DFT results

According to r2SCAN+SOC, SnZn4Te5 in Imm2 (remark: doubtful: it includes the strain energy of another functional's geometry) has a formation energy of -0.40 eV per atom. According to PET-OMAD-S (machine-learned potential), MgBeSe₂ in Cm, No. 8 has a formation energy of -0.97 eV per atom. According to SevenNet-l3i5 (machine-learned potential), CuZn₅ in R32, No. 155 (remark: doubtful: it relaxed to a cell whose proportions differ from the given one's by over 8%) has a c44 of 15.69 GPa, a Poisson's ratio (Voigt–Reuss–Hill average) of 0.407, an aggregate compressional wave velocity VP of 3.681 km s⁻¹, an aggregate shear-wave velocity VS of 1.459 km s⁻¹ and a Debye temperature from elastic wave velocities of 203.0 K. According to r²SCAN, Be₃Zn₃Te₄Se₂ in P1, No. 1 has a density ρ of 5.224 g cm⁻³, a mean nearest-neighbour distance of 2.387 Å, an a of 7.018 Å, a cell length b of 7.021 Å, a unit-cell parameter c of 7.036 Å and a Te–neighbour distance averaged over the 4 closest atoms of 2.545 Å. At the DD-PBE0 level, high-pressure clinoenstatite (MgSiO₃) shows a calculated direct gap Eg,dir of 8.709 eV. Experiment gives MgSiO3 (enstatite, Pbca) a band gap of 8.8 eV (300 K, normal-incidence specular reflectance). According to PBEsol, Mg₄ZnCdS₆ in C2/m, No. 12 has a calculated direct gap Eg,dir of 1.584 eV. At the HSE06 level, Ga₂Sc₂AlN₅ in R3m, No. 160 shows a calculated energy band gap of 1.84 eV. According to PBEsol, AgSeO₄ in P1̄, No. 2 (at the lattice parameters of AgSO₄) has a softest optical mode frequency at q = 0 (negative if unstable) of 63.97 cm⁻¹. According to r2SCAN+rVV10, ZrTaSe₂Te₂ in P3m1, No. 156 has a formation energy of -0.94 eV per atom. According to r2SCAN+D3(BJ), ScGa₂AlN₄ in Pmm2, No. 25 has an average electron effective mass of 0.30 mₑ. According to HSE06, ScPd₄CuGa₂ in P4/mmm, No. 123 has a softest optical mode frequency at q = 0 (negative if unstable) of 46.57 cm⁻¹. According to MVS, LaAlPAs in Cm, No. 8 has an average electron effective mass of 0.41 mₑ. According to PET-OMat-S (machine-learned potential), ScInAlN₃ in P3m1, No. 156 ((0001) in-plane biaxial strain of -1%) has a strain-induced change in total energy of 3.174 meV per atom and an avg. in-plane stress (+ = tension) of -4.723 GPa. At the r²SCAN level, Cu9Sn2Rh in Immm shows a Rh–neighbour distance averaged over the 12 closest atoms of 2.608 Å. At the HSE06 level, Au₂Si in Cmc2₁, No. 36 shows a mean atomic volume of 18.4 Å3/atom. At the HSE06 level, Ba₂Ag₅LaSe₅S in Cm, No. 8 shows a calculated direct gap Eg,dir of 2.134 eV. According to mBEEF, Hf2Ta3Pt in R-3m has a density of states N(E) averaged over approximately EF ± 0.2 eV of 0.647 states/eV per atom. At the PBEsol level, In₂BAlAs₄ in R3m, No. 160 (remark: without LO-TO splitting) shows a highest phonon wavenumber at q = 0 (without LO–TO splitting) of 608 cm⁻¹. At the PBEsol level, CaRh2GaSi in I4mm shows a basal-plane ρλ of 16.32 10⁻¹⁶ Ω m², a c-axis resistivity scaling figure of merit (ρ0λ) of 11.01 10⁻¹⁶ Ω m², a Poisson's ratio (Voigt–Reuss–Hill average) of 0.285, an aggregate compressional wave velocity VP of 5.395 km s⁻¹, an aggregate shear-wave velocity VS of 2.959 km s⁻¹ and a Debye temperature from elastic wave velocities of 381.4 K. At the PBEsol level, Sr2SnTe3 in Immm shows a formation energy of -1.23 eV per atom. At the PBEsol level, low quartz (SiO₂) shows a static dielectric constant of 4.7. In experiments on it, the static permittivity is 4.6 (quartz, 298 K, at 1 MHz). At the r2SCAN+SOC level, Pt2PdSi in Fmmm shows a density of states N(E) averaged over approximately EF ± 0.4 eV of 0.328 states/eV per atom. At the DD-RSH-CAM level, BaSrAsI in R3m, No. 160 ((112̄0) in-plane biaxial strain of +1.6%) shows a calculated energy band gap of 2.55 eV. According to rev-vdW-DF2, VPd in Pmma, No. 51 has a mean atomic volume of 14.1 Å3/atom.